Simulation summary

Crystal & Symmetry & System & Theory & Remark & Work function [eV] \\
\hline
TaN & P-6m2 & isolated 0.73 nm thick (11-20) slab, 5 atomic layers & RPBE on rescaled r2SCAN geometries & this method missed its lab check on elements' work functions & 4.24 \\